Calculated properties

K2AlInO4 [P2/m] / LDA / mean atomic volume 12.4 Å³ per atom
MoSiGe [P3212], at 6 GPa / HSE06 / lowest optical-branch frequency at the BZ center (negative for an imaginary mode) 161.9 1/cm
SnPb2SSe2 [No. 44] / r2SCAN / E_form -0.59 eV per atom
AlAu2Mg [No. 225] / PBEsol / electron-phonon interaction constant lambda 0.601 / electronic MFP λe (T = 300 K) 10.91 nm
ZnCaGe2 [No. 166] / LDA / density of electronic states g(E) within roughly 0.2 eV on either side of the Fermi level 0.521 states/eV per atom
GaSn2CuO4 [No. 12], +3% [001] uniaxial strain / PBEsol / mean atomic volume 14.1 Å³ per atom
InTi3B4 [No. 47], in the unit cell of Sc3InB4 / vdW-DF-cx / density of electronic states g(E) within roughly 0.2 eV on either side of the Fermi level 0.445 states/eV per atom
MoZrSi2 [No. 25] / PBEsol / lowest optical-branch frequency at the BZ center (negative for an imaginary mode) 162.2 1/cm
In2CaTe4 [No. 82] / PBEsol / Debye temperature ΘD from the average sound velocity 109.2 K
NiPt2Fe [No. 123] / MACE-MPA-0 (machine-learned potential) / lowest optical-branch frequency at the BZ center (negative for an imaginary mode) 104.9 1/cm
Sr4Sc4In3Ga [I4mm], +2% uniaxial strain along [110], other dimensions held / r2SCAN / theoretical energy gap 0.00 eV
CdZn2Te3 [Cc], +1.5% biaxial strain in the (001) plane, other dimensions held / DD-RSH-CAM / theoretical energy gap 2.06 eV